Task: estimate the r2SCAN+rVV10 result for initially unpassivated rhodium (111) surface with bromine adsorbed to an areal density of 4.0 atoms/nm² (0.75 nm^2 surface supercell) (remark: from a provisional projection; r2SCAN+rVV10's magnetism here may be an artefact).
Answer: mean Br-Rh ICOHP (added Br bonded to 3 Rh, in an fcc hollow) -1.73 eV and mean Br-Rh bond order ICOBI (added Br bonded to 3 Rh, in an fcc hollow) 0.27